AlB3NAs3 (space group Pm) was studied in PBEsol, where its formation energy equals 0.19 eV per atom.

Within vdW-DF, MgGeP2 (space group I-42d) is found to have a formation energy of -0.37 eV per atom.